{"formula": "Th2Fe3Si4", "sg": "Cmcm", "xc": "r²SCAN", "mean atomic volume [Å³ per atom]": 16.7}